Calculations on Hg₃MnS₂F₆ (#164) with r2SCAN+U+rVV10 shifted to the HSE06 gap yield an onset of direct absorption at 1 per μm of 4.86 eV, a computed onset above band gap of 0.59 eV, an onset of direct absorption at 10 per μm of 5.03 eV, a direct absorption at 589 nm of 0.00 per μm and an efficiency of an ideal solar cell 0.5 μm thick by direct absorption of 0.0 %.
Calculations on Cm3AsS2 (Immm) with DFT-r2SCAN yield an energy of formation of -1.99 eV/atom.
With DFT-r2SCAN, we obtain for LaPd4Au2 (I4/mmm) a bulk modulus of 139 GPa.
With DFT-r2SCAN, we obtain for MnFeAl₂ (#123) an interband ε2 (3 eV) of 16 and an interband ε2 (5 eV) of 12.
With r2SCAN+rVV10, we obtain for TmSCl (Pmmn) a mean electron mass of 0.74 m_e.
With DFT-r2SCAN, we obtain for VMo₂Cr (#216) a mean Bader basin volume (V) of 10.9 Å³, a mean Bader basin volume (Mo) of 16.8 Å³ and a mean Bader basin volume (Cr) of 12.5 Å³.
Calculations on FeAsP (#10) with DFT-r2SCAN yield a field gradient Vzz (As) of -19.3 ×10²¹ V/m², a field gradient's asymmetry (As) of 0.60, a quadrupole coupling size (As) of 145 MHz, a highest NQR line (As) of 77.0 MHz, a field gradient Vzz (P) of -8.11 ×10²¹ V/m² and a field gradient's asymmetry (P) of 0.55.
With DFT-r2SCAN, we obtain for Mn₃Pt (#115) a resistivity times mean free path along worst axis of 15.3 ×10⁻¹⁶ Ω m².
Calculations on K₂Tl₂Se₂S (#12) with r2SCAN+rVV10 yield a field gradient Vzz (K) of 2.52 ×10²¹ V/m², a field gradient's asymmetry (K) of 0.12, a quadrupole coupling size (K) of 3.67 MHz, a highest NQR line (K) of 1.84 MHz, a field gradient Vzz (Tl) of -21.1 ×10²¹ V/m² and a field gradient's asymmetry (Tl) of 0.83.
With DFT-r2SCAN, we obtain for Sc₅Co₂PdIn₂ (#127) a plasma frequency of 2.47 eV, a rms Fermi velocity of 2.81 ×10⁵ m/s, a resistivity times mean free path of 26.4 ×10⁻¹⁶ Ω m², a lowest plasma frequency of 2.10 eV, a highest plasma frequency of 3.08 eV and a resistivity times mean free path along best axis of 21.4 ×10⁻¹⁶ Ω m².
With r2SCAN+rVV10, we obtain for K₂LiHoCl₆ (#14) an energy of formation of -2.47 eV/atom.
With DFT-r2SCAN, we obtain for HfZr₅N₄ (#12) a states at the Fermi level of 0.48 per eV per atom.
With r2SCAN+U, we obtain for KPuF₄ (#123) a sizes of spin moments (with spin-orbit coupling, Pu) of 4.32 μB.
Calculations on Tl3BiSc2Te6 (C2/m) with r2SCAN+rVV10 yield a quadrupole coupling size (Sc) of 0.818 MHz and a highest NQR line (Sc) of 0.163 MHz.
With DFT-r2SCAN, we obtain for La₂ScHfAs₄ (#10) (remark: metallic, and in good metals electrons carry most of the heat) a bulk over shear modulus of 1.62, a longitudinal sound speed of 4.87 km/s, a transverse sound speed of 2.83 km/s, a mean sound speed of 3.14 km/s, a Debye temperature of 322 K and a minimum lattice thermal conductivity of 0.70 W/(m K).
Calculations on BaTaS₃ (#194) with DFT-r2SCAN yield a density of 5.82 g/cm³. When it is measured, the density is 5.8 g/cm³ (hexagonal, BaVS3 type).